## diamond cubic Si (space group Fd-3m), Sb on Si's site next to interstitial N, charge +2, Cs symmetry
HSE06 at r²SCAN's lattice results
N–Si separation averaged over 2 neighbours of the defect's nitrogen atom (64-site supercell, single-k-point sampling): 1.718 Å

## F_O in amorphous In-Ga-Zn-O (In:Ga:Zn = 1:3:2), O site originally coordinated by three Ga atoms at 1.87, 1.87 and 1.88 Å
HSE results
remark: a learned potential made the glass; not checked against measurements; one site in one model
reaction energy for filling the oxygen vacancy with ½F₂ (charge state 0 → +1, Fermi level at the CBM, negative if favorable): -3.97 eV
reaction energy for filling the oxygen vacancy with ½F₂ (charge state +2 → +1, Fermi level at the CBM, negative if favorable): -5.18 eV

## Mo(CO)6 adsorbed on β-Si3N4(0001) with 6.0 F and 6.0 NH per nm², coverage 0.67 per nm², intact
r²SCAN+rVV10 results
adsorption-induced deformation energy of the surface: 0.00 eV
deformation energy of the adsorbate: 0.00 eV
interaction energy between the deformed adsorbate and the deformed surface: -0.54 eV
nonlocal dispersion contribution to the adsorption energy: -0.34 eV

## a-Al₂SiO₅, reaction Si-O + NH3 → Si-NH2 + H-O of one molecule with one Si-O bond, at one 1.57 Å bond chosen for a low-energy saddle point, where the Si under attack has 4 O neighbours and the leaving O has 1 Si and 1 Al, its other bond lying at 147° to this one
transition-state theory on r²SCAN+rVV10 results
remark: not checked against measurements; a learned potential made the glass; other bonds change too; may be several orders of magnitude too high; the search is unsure in glasses with a metal; the attacked bond doesn't fully break; no tunnelling or back reaction
log₁₀ k_eff (effective rate per bond in s⁻¹, equilibrium with 1 bar gas, 25 °C): -10.9

## gas-phase dissociation EtCOOH → CH3CH2CO + OH, parent molecule: propionic acid
CCSD(T)//ωB97X-D3(BJ) results
remark: not checked against measurements
D_0: 4.63 eV

## the gas-phase dissociative electron attachment e⁻ + PhSH → Ph⁻ + SH, parent molecule: benzenethiol
CCSD(T)//ωB97X-D3(BJ) results
remark: not checked against measurements
minimum energy thermochemically required for the reaction at 0 K: 2.59 eV

## BHN(CH₃)₂ adsorbed on the W(110) surface
rev-vdW-DF2 results
nearest surface W distance from adsorbate B: 2.16 Å
nearest surface W distance from adsorbate H: 1.94 Å
nearest surface W distance from adsorbate N: 2.36 Å
boron–hydrogen bond length in the adsorbate: 1.30 Å
boron–nitrogen bond length in the adsorbate: 1.48 Å
nitrogen–carbon bond length in the adsorbate: 1.48 Å

## aqueous species NbO(O₂)₂(OH)²⁻, roughly pentagonal pyramidal, singlet, ligand bound by 4 O; ligand, in any protonation state: peroxide
ωB97M-V/SMD//B3LYP-D4 with no outer waters results
net atomic charge of niobium from intrinsic atomic orbitals: 1.72 e
mean IAO partial charge per coordinated O₂: -1.14 e
IAO fragment charge of the hydroxido ligand: -0.58 e
IAO charge on the oxo ligand: -0.86 e
highest IAO charge on any H atom: 0.381 e

## the reaction Al(CH3CH(CH2)CH3)F2* → Al(CH3CH(CH2)CH3)F* + F* on Al-terminated RuAl(100)
r²SCAN+rVV10//rev-vdW-DF2 results
remark: this method puts whole depositions too far uphill
reaction energy at infinite separation of the adsorbed species: 1.06 eV

## amorphous In-Ga-O with In:Ga = 1:1, In atom (bonded to 6 O at 2.05 to 2.25 Å), pristine structure from quench run 1
HSE06 on r²SCAN geometries results
remark: such values missed their lab check, which had only other elements; a learned potential made the glass
¹¹⁵In quadrupolar coupling constant C_Q: -266 MHz

## hydroxylated rutile SnO2(110), with 4.7 terminal OH and 4.7 bridging OH per nm², after adsorbing 6.2 HF per nm², removal of one surface atom as H2O(g), 1.29 nm² supercell
rev-vdW-DF2//r²SCAN+rVV10 results
remark: not checked against measurements; an upper bound; sensitive to the slab's thickness
ΔE_removal at the most favorable site found, with any ligands drawn from the surface: 0.78 eV

## polar orthorhombic (Pca21) HfO2, (111) film at +3% biaxial strain, lowest unconstrained path found for polarization reversal in 32 formula units
r²SCAN+rVV10 results
saddle-point volume per cation site: 34.11 Å3
calculated band gap E_g (at the transition state): 4.89 eV

## gaseous CoCl(OH)⁻, triplet, anion of: chloro(hydroxo)cobalt
ωB97X-D3(BJ) results
harmonic vibrational wavenumber (mode 1 of 6, in increasing order): 119 cm-1
harmonic vibrational wavenumber (mode 2 of 6, in increasing order): 131 cm-1
harmonic vibrational wavenumber (mode 3 of 6, in increasing order): 323 cm-1
harmonic vibrational wavenumber (mode 4 of 6, in increasing order): 567 cm-1
harmonic vibrational wavenumber (mode 5 of 6, in increasing order): 622 cm-1
harmonic vibrational wavenumber (mode 6 of 6, in increasing order): 3869 cm-1

## isolated Al_ad on pseudomorphic Al_2ML/Ru(0001)
RPBE results
remark: not checked against measurements; the adatom is metastable, as it's lower once it enters or rearranges the surface; the added element's arrangement is assumed
surface migration energy by the hopping mechanism, easiest direction: 0.079 eV

## amorphous InGaZnO₄, O atom (bonded to 1 Ga and 2 Zn; 3.12 Å from the defect) at an O vacancy holding one H (charge -1; as H on metal; the missing O was bonded to 2 Ga and 2 Zn; nearest metals Zn at 2.0 Å, Ga at 2.0 Å, Zn at 2.0 Å, Ga at 2.4 Å and Zn at 3.3 Å)
HSE06 on r²SCAN geometries results
remark: such values missed their lab check; a learned potential made the glass; metals trap two of the electrons, and in HSE06 such forms are almost never as stable as charge +1
¹⁷O quadrupole coupling C_Q (eQV_zz/h): -3.45 MHz

## 3C-silicon carbide (space group F4̄3m, cubic), Cᵢ, 3C polytype, charge +1, spin 1/2, about D2 symmetry, nucleus: C with 1 C at 1.31 Å and 2 Si at 1.83 Å, part of the defect and with the most spin, mean of 2 alike
r²SCAN on HSE06 geometries results
remark: in a test radical the isotropic part was over 25% off the all-electron value
isotropic HFCC for ¹³C: 54.5 MHz
anisotropic ¹³C HFC A_aniso (A∥ = A_iso + 2A_aniso): 42.3 MHz

## 4-atom Cu cluster on the bare InP(110) surface, minimum-energy configuration found, non-reacted with the surface
rev-vdW-DF2 results
remark: the same calculation in r2SCAN+rVV10 missed its lab check; an atom lies within the surface; includes the cost of raising sunken adatoms to the surface; rests on an intact structure that is metastable against reacting with the surface
energy gain per atom on clustering of isolated adatoms (positive if clustering is favorable): 0.59 eV

## WCl₅ adsorbate on the clean (110) surface of molybdenum, undissociated, 0.89 molecules/nm²
r²SCAN+rVV10 results
remark: this method missed its lab check; at best metastable, as a reacted form is lower in r2SCAN+rVV10
adsorption energy, negative when adsorption is favourable: -6.05 eV

## an isolated pair of neutral Fe and Ta atoms, lowest electronic state found, relative to the separate atoms
scalar-relativistic CCSD(T) results
remark: not checked against measurements; lacks spin-orbit coupling, which matters here; less sure, as one determinant describes the pair poorly
pair potential V(r) at r = 1.6 Å: 0.874 eV
pair potential V(r) at r = 1.8 Å: -1.837 eV

## neutral loss of NH₂ on electron ionization of gaseous SnH(NH₂) (products: SnH⁺ + NH₂ + 2 e⁻)
r²SCAN-D4//ωB97X-D3(BJ) results
remark: not checked against measurements
minimum energy thermochemically required for the reaction at 0 K: 10.55 eV

## amorphous In-Ga-O with In:Ga = 3:1, O atom (bonded to 3 In and 1 Ga; 2.96 Å from the defect) at an O vacancy (charge +2; the missing O was bonded to 3 In; nearest metals In at 2.3 Å, In at 2.5 Å, In at 2.6 Å, In at 2.6 Å and Ga at 3.5 Å)
r²SCAN results
remark: not checked against measurements; a learned potential made the glass; without the cell's charged background, about 0.2 eV higher per unit of positive charge; with the core hole its sign may differ
initial-state O 1s core-level binding energy shift relative to the O average in the defect-free film: 0.47 eV
initial-state contribution to the O 1s binding energy shift, referenced to the same atom with no defect present: 0.25 eV

## elementary step CH₃CN* + * → CH₂CN* + H* on CoSi₂(111) with Si termination
harmonic transition-state theory on r²SCAN+rVV10//rev-vdW-DF2 results
remark: the same calculation in rev-vdW-DF2 missed its lab check on barriers
log₁₀ of the forward rate constant k_f (s⁻¹) at 200 °C: -2.1
log₁₀ of the forward rate constant k_f (s⁻¹) at 300 °C: 0.5
log₁₀ of the forward rate constant k_f (s⁻¹) at 400 °C: 2.4
log10 of the reverse rate constant in s⁻¹ at 300 °C, per site at unit coverages: 3.1
log10 of the reactive sticking coefficient at 300 °C: -4.0

## bixbyite indium oxide, Oᵢ, net magnetization 1 μB (q = -1), 0 μB (q = -2)
HSE06 + one-dimensional multiphonon theory results
remark: one charge is never the lowest (negative U); the host also self-traps holes; from an extrapolated curve; other routes probably dominate; such values missed their lab check badly, and real capture can be far faster
hole-capture cross section of the -2 charge state at 300 K, direct multiphonon process: 1.1e-16 cm²
hole-capture cross section of the -2 charge state at 150 K, direct multiphonon process: 4.3e-17 cm²
hole-capture cross section of the -2 charge state at 450 K, direct multiphonon process: 3.6e-16 cm²
nonradiative hole capture coefficient at 300 K, direct multiphonon emission, for a centre initially in charge state -2: 6e-10 cm³/s
apparent activation energy E_σ for hole capture at charge -2, from the cross-section near 300 K: 0.06 eV

## gas-phase dissociation SbMe⁻ → Sb + CH3⁻
ωB97M-V//ωB97X-D3(BJ) results
remark: not checked against measurements
D(0 K): 3.07 eV